Calculated properties

RPBE//r2SCAN+rVV10 gives the reaction O(surface) + 1/2 S2(g) → S(surface) + 1/2 O2(g) on initially bare amorphous Al2O3, after replacing 5.4 O per nm² by S (1.11 nm² cell) (remark: not checked against measurements; a rebuilt layer, which a real surface needn't reach; one patch of a glass that a learned potential made) a mean reaction energy (from zero up to this coverage) of 2.10 eV.